Computed values

We ran DD-PBE0 on HSE06 geometries on Al on Ge's site next to Ga on Ge's site in rutile GeO2 (P42/mnm) (charge 0, spin 1, about Cs symmetry) and found that its N↑ − N↓ summed over all Al atoms is -0.01 electrons, its N↑ − N↓ summed over all Ga atoms is -0.01 electrons, its N↑ − N↓ summed over all Ge atoms is -0.03 electrons and its N↑ − N↓ summed over all O atoms is 2.05 electrons. We ran rev-vdW-DF2 on the band of the Ru-O stretch of O bonded to three Ru and Ti (the higher in wavenumber of 2 such; one mode per cell) at the reacting site after the step Ti(NMe2)4 → Ti(NMe2)3* + NMe2* on (2×2)-O/Ru(0001), 0.25 ML in hcp hollow sites (A_cell = 1.0 nm²) (remark: such values missed their lab check in r2SCAN+rVV10; the product may have lower forms) and found that its band position (harmonic approximation) is 459 cm⁻¹. When Ba5Hf4O13 (I4/mmm) is calculated with PBEsol (remark: this method missed its lab check; its symmetry isn't settled), the theoretical band gap is 3.56 eV. We ran DLPNO-CCSD(T)/CBS//B3LYP-D4 plus ωB97M-V/SMD solvation on the aqueous cleavage of the Si-N bond of SiF3-NHSiH3 (a cluster model of silicon nitride) by OH⁻ (4 further explicit waters, etchant at 1 mol/L, associative path) (remark: this method missed its lab check; the vibrations don't confirm a saddle) and found that its Gibbs free energy of the first transition state (Si-O bond formation and H transfer) relative to the separated reactants at 25 °C is 27.1 kJ mol⁻¹. When Ga/Cl co-substituted anatase TiO2 with 1 Ga on the Ti sublattice and 1 Cl on the O sublattice per 16 f.u. (lowest-energy configuration found, zero stress) is calculated with LDA (remark: the same calculation in r2SCAN+rVV10 missed its lab check; the rutile cell can't hold a distortion that may lower it; these methods wrongly put other TiO2 phases below rutile), the E − E_rutile is -1.3 meV per formula unit. We ran harmonic transition-state theory on RPBE//rev-vdW-DF2 on the reaction iPr-dad* → CH3CH(CH3)NCHCNCH(CH3)CH3* + H* on Co/Si-terminated CoSi2(110) (iPr-dad: 1,4-diisopropyl-1,4-diazabutadiene) and found that its log10 k_f(200 °C) in s⁻¹ is 9.1, its log10 k_f(300 °C) in s⁻¹ is 9.9, its log10 k_f(400 °C) in s⁻¹ is 10.5, its log10 of the reverse reaction rate per site in s⁻¹ at unit coverages and 300 °C is 5.5 and its base-10 logarithm of the reactive sticking coefficient at 300 °C is -8.0. We ran r2SCAN on an O atom (bonded to 4 In; to 3 In without the defect; 3.74 Å from the defect) at interstitial H (charge -1; as a hydroxyl; nearest metals In at 2.6 Å, In at 2.7 Å, In at 2.9 Å, In at 3.2 Å and In at 3.2 Å) in amorphous In2O3 (a-In2O3) (remark: not checked against measurements; a learned potential made the glass; metals trap two of the electrons, and in HSE06 such forms are almost never as stable as charge +1; includes a lasting rearrangement of the glass; without the cell's charged background, about 0.2 eV higher per unit of positive charge; with the core hole its sign may differ) and found that its initial-state contribution to the O 1s binding energy shift from the average over O atoms in the defect-free film is -0.21 eV and its initial-state O 1s core-level shift (CLS) from the same atom's binding energy in the pristine structure is 0.42 eV. When a single Pt adatom on Zn(0001) is calculated with PBEsol (remark: the same calculation in r2SCAN+rVV10 missed its lab check on metal adatoms; the adatom is metastable, as it's lower once it enters or rearranges the surface), the adatom binding energy relative to the free atom (negative = bound) is -5.029 eV. When the reaction Si-H* + Ge2H6 → Si-GeH3* + GeH4 (ligand exchange on a hydrogen-ended surface; GeH3 = germyl) on 2×1-reconstructed Si(100) surface with each dimer atom capped by a single hydrogen atom (lateral cell size 1.18 nm²) is calculated with HSE06-D3(BJ)//r2SCAN+rVV10 with a CCSD(T) cluster correction (remark: not checked against measurements), the reactant adsorption energy (negative if bound) is -0.49 eV, the E(separated products) − E(separated reactants) is 1.21 eV, the relative energy of the adsorbed product state before desorption (separated reactants = 0) is 0.99 eV and the energy of desorption of the volatile reaction product is 0.22 eV. When Rh (Fm-3m) (in tension along [211], other stresses relaxed) is calculated with r2SCAN (remark: run without spin, though a magnetic state lies lower at the highest stress), the spacing of the Rh-Rh neighbours stretched most by the load at 0% strain in tension is 2.687 Å, the spacing of the Rh-Rh neighbours stretched most by the load at 1% strain in tension is 2.705 Å, the spacing of the Rh-Rh neighbours stretched most by the load at 2.5% strain in tension is 2.733 Å, the spacing of the Rh-Rh neighbours stretched most by the load at 5% strain in tension is 2.781 Å and the spacing of the Rh-Rh neighbours stretched most by the load at 7.5% strain in tension is 2.829 Å. When an ordered monolayer of the carboxylic acid C13H23F3O2 (R-COOH → RCOO* + ½ H2, R = 12,12,12-trifluorododecyl) on clean Ag(111) (molecular coverage 3.97 nm⁻², 2 per periodic cell) is calculated with BEEF-vdW on rev-vdW-DF2 geometries (remark: this kind of calculation missed its lab check; such changes were mostly too negative), the work function change upon coating is 1.25 eV. When a symmetric Σ5 [001] tilt grain boundary on the (210) plane of CsCl-type RuAl containing Ti in place of Al (solute coverage 0.84 atoms/nm²) is calculated with PBEsol + Landauer transport (remark: the same calculation in r2SCAN missed its lab check on pure metals' clean boundaries; the solute hardly binds there; the solute's site lies off the boundary plane; may not be converged), the Δγ_GB (specific resistance change from the clean GB) is 0.040 fΩ m², the resistance–area product (RA) is 1.73 fΩ m², the average reflection probability R is 69.9 % and the area-normalized Landauer conductance is 0.4029 ×10¹⁵ S/m². We ran r2SCAN on a Ga atom (bonded to 4 O; to 5 O without the defect; 2.75 Å from the defect) at an O vacancy with one H 3.7 Å away (charge -1; as H on metal; the missing O was bonded to 1 In, 1 Ga and 2 Zn; the metals nearest to the vacant site are Ga at 1.2 Å, Ga at 1.7 Å, Ga at 2.8 Å, Zn at 3.0 Å and In at 3.3 Å) in amorphous InGaZnO4 (cooled at 3 K/ps) (remark: not checked against measurements; a learned potential made the glass; it may ionize in a larger cell; metals trap two of the electrons, and in HSE06 such forms are almost never as stable as charge +1; without the cell's charged background, about 0.2 eV higher per unit of positive charge; with the core hole its sign may differ) and found that its initial-state contribution to the Ga 1s binding energy shift from the average over Ga atoms in the defect-free film is -0.01 eV and its initial-state Ga 1s core-level shift (CLS) from the same atom's binding energy in the pristine structure is 0.07 eV. We ran r2SCAN on the oxygen–vacancy pair in diamond (C) (lowest-energy structure taken separately for each charge) and found that its lowest eigenvalue of the elastic dipole tensor in charge state 0 (positive for lattice expansion) is -0.4 eV, its middle principal value of the elastic dipole tensor P_ij at q = 0 (positive = expands the crystal) is -0.4 eV and its maximum eigenvalue of the elastic dipole tensor P_ij for q = 0 (positive = expansive) is 6.2 eV. We ran r2SCAN+rVV10 on RP Sr4Zr3O10 (epitaxial (001) film, +2% in-plane biaxial strain, P21/c symmetry) (remark: not checked against measurements; the Ruddlesden-Popper cell can't hold tilts that may lower it) and found that its average bond length at the Sr sites is 2.656 Å, its d_min of Sr bonds is 2.412 Å, its ECoN(Sr) is 7, its maximum displacement d_max of Sr from its ideal site is 0.18 Å, its average bond length at the Zr sites is 2.110 Å and its d_min of Zr bonds is 2.062 Å. We ran r2SCAN on a Ga atom (bonded to 4 O; 3.34 Å from the defect) at an O vacancy holding one H (charge -1; as H on metal; the missing O was bonded to 1 In and 3 Ga; nearest metals Ga at 1.4 Å, Ga at 2.0 Å, Ga at 2.3 Å, In at 3.1 Å and Ga at 3.3 Å) in a-InGaO (In:Ga = 1:2) (remark: not checked against measurements; a learned potential made the glass; metals trap two of the electrons, and in HSE06 such forms are almost never as stable as charge +1; without the cell's charged background, about 0.2 eV higher per unit of positive charge; with the core hole its sign may differ) and found that its initial-state contribution to the Ga 1s binding energy shift from the average over Ga atoms in the defect-free film is -0.01 eV and its initial-state Ga 1s core-level shift (CLS) from the same atom's binding energy in the pristine structure is -0.30 eV. We ran HSE06 ΔSCF on r2SCAN geometries on an O atom (neighbours Ga at 1.87 Å (which has 4 O), Zn at 1.96 Å (4 O), Zn at 2.03 Å (4 O), Zn at 2.12 Å (4 O); 2.69 Å from the defect) at an O vacancy (charge +2; the missing O was bonded to 1 Ga and 2 Zn; nearest metals Zn at 2.3 Å, Zn at 2.6 Å, Ga at 2.9 Å, Zn at 3.1 Å and Zn at 3.1 Å) in a-GaZnO (Ga:Zn = 1:2) (remark: not checked against measurements; a learned potential made the glass; without the cell's charged background, about 0.2 eV higher per unit of positive charge) and found that its ΔE_B(O 1s) with respect to the pristine-film O average is 0.69 eV. We ran r2SCAN on an O atom (bonded to 2 In, 1 Ga and 1 Zn; 2.32 Å from the defect) at interstitial H (charge +1; as a hydroxyl; nearest metals In at 2.6 Å, In at 2.6 Å, In at 2.6 Å, Ga at 2.7 Å and In at 2.8 Å) in In-Ga-Zn oxide (amorphous, 3:1:1 metal atomic ratio) (remark: such values missed their lab check; a learned potential made the glass; includes a lasting rearrangement of the glass) and found that its ¹⁷O quadrupole coupling constant (C_Q) is -3.06 MHz and its η_Q is 0.68. When the aqueous conversion of [Ge(C6H5O3)(OH)4]⁻ (octahedral, singlet, ligand bound by 1 carbonyl O and 1 phenolic O) to [Ge(C6H5O3)(OH)4]⁻ (trigonal bipyramidal, singlet, ligand bound by 1 phenolic O) (ligand, in any protonation state: maltolate) is calculated with r2SCAN-D4/SMD//B3LYP-D4 with no outer waters (remark: not checked against measurements), the standard Gibbs free energy change at 25 °C is 11.8 kJ mol⁻¹. When cleavage through a sheet of W on Mo sites in the (001) plane of MoSi2 (I4/mmm) (C11b structure, 2.44 W per nm² or 1 per 4 primitive cells of the plane, neutral cell, cut between atomic planes 1.33 Å apart, with Si outermost on both sides) is calculated with RPBE on rescaled r2SCAN geometries (remark: not checked against measurements), the change in unrelaxed cleavage energy per W atom with respect to the pristine crystal is 0.11 eV, the rigid-block cohesive strength estimated at the separation of maximum traction in r2SCAN is 32.5 GPa and the peak traction change Δσ_max/σ_max,0 relative to the pure crystal (estimated at the r²SCAN peak opening) is 0.8 %. When an O atom (bonded to 2 Ga and 1 Zn; 3.25 Å from the defect) at interstitial H (charge -1; as a hydroxyl; nearest metals Ga at 2.3 Å, Ga at 2.4 Å, Ga at 2.4 Å, Zn at 2.7 Å and Ga at 3.1 Å) in amorphous Ga-Zn oxide (Ga:Zn = 5:1) is calculated with r2SCAN (remark: not checked against measurements; a learned potential made the glass; metals trap two of the electrons; includes a lasting rearrangement of the glass; without the cell's charged background, about 0.2 eV higher per unit of positive charge; with the core hole its sign may differ), the initial-state contribution to the O 1s binding energy shift from the average over O atoms in the defect-free film is -0.45 eV and the initial-state O 1s core-level shift (CLS) from the same atom's binding energy in the pristine structure is 0.17 eV. When tellurium at the oxygen position in beta-Ga2O3 (C2/m) (charge +1, spin 1/2, on the O site with 3 Ga at a mean 1.91 Å, about Cs symmetry, nucleus: O with 4 Ga at 1.87 to 2.14 Å, 3.09 Å from the atom with the most spin) is calculated with r2SCAN on HSE06 geometries (remark: this charge is never the stable one; in a test radical the isotropic part was over 25% off the all-electron value), the ¹⁷O Fermi contact term is -14.5 MHz and the axial component of the ¹⁷O hyperfine tensor, (A∥ − A_iso)/2 is -3.86 MHz. When layered hexagonal ZnO with Si donors on 2.08% of the cation sublattice and compensating metal-site vacancies on 2.08% of it, flat layers imposed (stress-free, Zn46SiO48 SQS supercell, one configuration) is calculated with LDA (remark: not checked against measurements), the total energy difference with respect to the wurtzite phase is 111.2 meV per formula unit. When an O atom (bonded to 3 In and 1 Zn at 1.89 to 2.36 Å) in amorphous In-Zn oxide (In:Zn = 1:2) (defect-free, quenched sample 5) is calculated with r2SCAN with semicore states (remark: such values missed their lab check; a learned potential made the glass), the ¹⁷O quadrupole coupling constant (C_Q) is 1.28 MHz.